Computed values

dissociation of adsorbed SiClF3 into adsorbed SiClF2 and F on the Co/Si-terminated CoSi(100) surface
functional: r²SCAN+rVV10//rev-vdW-DF2
remark: not checked against measurements; the slab's lower magnetic state isn't used
reaction energy for separately adsorbed reactants and products: -0.63 eV

clean (110) surface of molybdenum, reaction MoCl5 → MoCl4* + Cl* at a full inhibitor layer of trimethoxy(phenyl)silane (bound by SiPh(OMe)3 → SiC9H13O3* + ½ H2; 1.3 per nm²), 1.54 nm² supercell
functional: r²SCAN+rVV10
remark: not checked against measurements; other bonds change too
adsorbed-product state energy with respect to the isolated reactants: -6.38 eV

Ru(0001), with a quarter layer of O in hcp hollows (2×2), reaction RuO4 → RuO3* + O*, 1.01 nm² cell
functional: rev-vdW-DF2//r²SCAN+rVV10
remark: not checked against measurements
adsorbed-product state energy with respect to the isolated reactants: -2.96 eV

4H-SiC(000-1) with all other sites capped by H, reaction NH2* → NH* + H* (decomposition of an adsorbed fragment; the group's H moves to a surface C atom that is two bonds from its site) at two neighbouring top atoms (C-NH2 and bare C), 0.98 nm² surface cell
functional: HSE06-D3(BJ)//r²SCAN+rVV10 with a ωB97M-V cluster correction
remark: not checked against measurements
reaction energy: -0.36 eV

amorphous Si2N2O with 1.7 NH2, 3.4 OH and 3.4 NH per nm², reaction NH2* + aniline → NHPh* + NH3 (surface group's replacement), 1.18 nm² cell
functional: RPBE//r²SCAN+rVV10
remark: not checked against measurements; its edge-sharing tetrahedra may be unusually reactive; one patch of a glass that a learned potential made
energy of reaction ΔEr (reactants and products both separated): 0.28 eV
reaction energy from isolated reactants to adsorbed products (before desorption): 0.26 eV
energy change on desorption of the product molecule (adsorbed → gas): 0.03 eV

Si0.5Ge0.5(100)-(2×1):Cl (1 Cl per dimer atom), reaction Cl* + Si2H6 → H* + SiH2(SiH3)Cl, 1.22 nm² supercell
functional: ωB97M-V//r²SCAN+rVV10
remark: not checked against measurements; one random arrangement of the alloy
adsorbed-product state energy with respect to the isolated reactants: -0.36 eV
reaction energy including product desorption, relative to the separated reactants: -0.02 eV
energy cost of desorbing the volatile by-product: 0.34 eV

reaction C2H4* → 2 CH2* on Si-terminated ZrSi2(021) (axes c < a < b)
functional: RPBE//rev-vdW-DF2
remark: not checked against measurements
reaction energy for separately adsorbed reactants and products: -0.08 eV

reaction Ir(EtCp)(cod)* + H* → Ir(cod)* + EtCpH* on Ir(111), EtCpH: 1-ethylcyclopentadiene, cod: 1,5-cyclooctadiene
functional: optB88-vdW//rev-vdW-DF2
remark: this method puts whole depositions too far uphill
reaction energy for separately adsorbed reactants and products: -2.37 eV

TaCl5_ads → TaCl4_ads + Cl_ads on aluminum-terminated Al3Ta(110)
functional: r²SCAN+rVV10//rev-vdW-DF2
remark: this method puts whole depositions too far uphill; the program warned about an electronic state
reaction energy for separately adsorbed reactants and products: -0.86 eV

reaction Rh(C2H4)2* → Rh(C2H4)* + C2H4* on Si-terminated MnP-type RhSi(011) (axes b < a < c)
functional: RPBE//rev-vdW-DF2
remark: this method puts whole depositions too far uphill
reaction energy for separately adsorbed reactants and products: -0.22 eV

CH3CH(CH3)NCCH2_ads → CH3C(CH3)NCCH2_ads + H_ads on silicon-terminated CoSi2(111)
functional: RPBE//rev-vdW-DF2
remark: not checked against measurements
reaction energy for separately adsorbed reactants and products: 0.67 eV

a-HfO2 with an OH site density of 6.7 sites/nm², reaction [C6H5S]* + Hf(NMe2)4 → NMe2* + [C6H5S]Hf(NMe2)3 (Hf(NMe2)4 = tetrakis(dimethylamido)hafnium) at a full inhibitor layer of benzenethiol (bound by PhSH + OH* → C6H5S* + H2O; 4.2 per nm²), less one molecule per cell,, 1.19 nm² supercell
functional: rev-vdW-DF2//r²SCAN+rVV10
remark: not checked against measurements; one patch of a glass that a learned potential made
adsorbed-product state energy with respect to the isolated reactants: -0.69 eV

the reaction Nb(CH3)* → Nb(CH2)* + H* on Si-terminated NbSi2(10-12)
functional: rev-vdW-DF2
remark: this method puts whole depositions too far uphill
reaction energy for separately adsorbed reactants and products: -0.01 eV

dissociation of adsorbed Ti(NH3)I into adsorbed Ti(NH3) and I on the N/Ti-terminated TiN(100) surface
functional: optB88-vdW//rev-vdW-DF2
remark: this method puts whole depositions too far uphill
reaction energy for separately adsorbed reactants and products: 1.03 eV

loss of one H atom from adsorbed CHC to the surface, forming C2* and H*, on Al-terminated CuAl2(001) (θ phase)
functional: rev-vdW-DF2
remark: not checked against measurements; the surface itself rearranges
reaction energy for separately adsorbed reactants and products: 0.29 eV

*HCOOH + *Cl → *HCOO + *HCl on Cu(111)
functional: rev-vdW-DF2
remark: not checked against measurements
reaction energy for separately adsorbed reactants and products: 0.76 eV

hydroxylated monoclinic ZrO2(-111), with 4.5 bridging OH per nm², reaction MoCl5 → MoCl4* + Cl* at a full inhibitor layer of (dimethylamino)trimethylsilane (bound by SiMe3(NMe2) + H* → SiC3H9* + C2H7N; 3.0 per nm²), less one molecule per cell,, 1.33 nm² cell
functional: HSE06-D3(BJ)//r²SCAN+rVV10
remark: not checked against measurements; other bonds change too
adsorbed-product state energy with respect to the isolated reactants: -2.35 eV

Cl* + Si3H8* → HCl* + SiH3SiH2SiH2* on Si-terminated NiSi2(111)
functional: rev-vdW-DF2
remark: not checked against measurements
reaction energy for separately adsorbed reactants and products: 0.67 eV

amorphous SiO2 with 4.1 OH per nm², reaction C6H4N3* + H* → benzotriazole at a full inhibitor layer of benzotriazole (bound by benzotriazole + OH* → C6H4N3* + H2O; 2.1 per nm²), 1.45 nm² cell
functional: rev-vdW-DF2//r²SCAN+rVV10
remark: r2SCAN+rVV10 missed its lab check on layers' densities and losses; one patch of a glass that a learned potential made; the slab has a lower form
reaction energy to the adsorbed products: 1.77 eV
reaction energy including product desorption: 2.63 eV
energy cost of desorbing the volatile by-product: 0.86 eV

dissociation of adsorbed CHOH into adsorbed HCO and H on Rh(111)
functional: RPBE//rev-vdW-DF2
remark: not checked against measurements
reaction energy for separately adsorbed reactants and products: -0.38 eV

reaction Ti(CH3CH(CH2)CH3)Cl3* + H* → TiCl3* + CH3CH(CH3)CH3* on Al-terminated γ-TiAl(110)
functional: optB88-vdW//rev-vdW-DF2
remark: this method puts whole depositions too far uphill
reaction energy for separately adsorbed reactants and products: 0.11 eV

SiHN(CH3)2* ⟶ SiN(CH3)2* + H* at the Si-terminated (011) facet of IrSi (lattice constants b < a < c)
functional: r²SCAN+rVV10//rev-vdW-DF2
remark: not checked against measurements
reaction energy for separately adsorbed reactants and products: 0.48 eV

the reaction C2* → 2 C* on Ni(111)
functional: RPBE//rev-vdW-DF2
remark: not checked against measurements
reaction energy for separately adsorbed reactants and products: 0.51 eV

BPSG (Si28B6P4O75 model, Si:B:P = 14:3:2), reaction P=O + HF → P(F)-OH of one molecule with one P=O bond, at one 1.45 Å bond picked as typical, with the attacked P bonded to O at 1.45, O at 1.57, O at 1.57 and O at 1.58 Å, and the double bond's O to P at 1.45 Å, the 2nd of 2 such
functional: r²SCAN on r²SCAN+rVV10 geometries
remark: the same calculation in r2SCAN+rVV10 missed its lab check on reaction energies; the glass is a bond-switching model
energy of the product minus that of the free molecule plus the empty glass: -0.23 eV